Calculated properties

r²SCAN+rVV10 predicts that bis(ethylcyclopentadienyl)ruthenium adsorbed on a full inhibitor layer of chlorotrimethylsilane (bound by SiMe3Cl → SiC3H8Cl* + ½ H2; 1.9 per nm²), less one molecule per cell, on bare Ru(0001) (1.57 nm² cell) (remark: not checked against measurements; includes a rearrangement of the surface; the inhibitors move aside, over an unknown barrier; the reference layer relaxed to a lower form) has a molecular adsorption energy (negative if bound) of -1.73 eV.

r²SCAN+rVV10 gives bis(tert-butylimido)bis(dimethylamido)molybdenum adsorbed on a full inhibitor layer of (dimethylamino)trimethylsilane (bound by SiMe3(NMe2) + H* → SiC3H9* + C2H7N; 2.8 per nm²), less one molecule per cell, on a-SiO2 with an OH site density of 4.1 sites/nm² (1.45 nm² supercell) (remark: not checked against measurements; one patch of a glass that a learned potential made; the slab has a lower form) a molecular adsorption energy (negative if bound) of -0.75 eV.

ωB97M-V//r²SCAN+rVV10 predicts that bis(tert-butylimido)bis(dimethylamido)molybdenum adsorbed on a full inhibitor layer of butanal (bound by butanal → C4H8O*; 0.9 per nm²) on amorphous Si3N4 with 4.3 NH2 and 4.3 NH per nm² (1.16 nm² cell) (remark: not checked against measurements; crowded by its periodic images; one patch of a glass that a learned potential made; the slab has a lower form) has a molecular adsorption energy (negative if bound) of -1.40 eV.

rev-vdW-DF2//r²SCAN+rVV10 gives TaCl5 adsorbed on a full inhibitor layer of (dimethylamino)trimethylsilane (bound by SiMe3(NMe2) → SiC5H14N* + ½ H2; 2.0 per nm²), less one molecule per cell, on clean W(110) (1.48 nm² supercell) (remark: not checked against measurements) a molecular adsorption energy (negative if bound) of -4.65 eV.